Computed values

the aqueous conversion of [Ta(HPO4)(H2PO4)(OH)3]⁻ (distorted octahedral, singlet, ligand bound by 3 phosphoryl O, protonated at phosphoryl O ×3) to [Ta(HPO4)(H2PO4)(OH)3(H2O)]⁻ (pentagonal bipyramidal, singlet, ligand bound by 3 phosphoryl O, protonated at phosphoryl O ×3), balanced by liquid water; ligand, in any protonation state: phosphate | r2SCAN-D4/SMD//B3LYP-D4 with no outer waters (remark: not checked against measurements) | standard Gibbs energy change (ΔG°, 25 °C) 16.0 kJ/mol